First-principles data

compound, case, theory, remark, nearest surface B distance from adsorbate C [angstrom], nearest surface Rh distance from adsorbate C [angstrom], intra-adsorbate C–H bond length [angstrom]
CH on B/Rh(111) at an B precoverage of 23.8 atoms/nm², 1.01 nm² cell, rev-vdW-DF2, the surface itself rearranges; the layer rearranges into a lower form than its reference, 1.58, 2.28, 1.09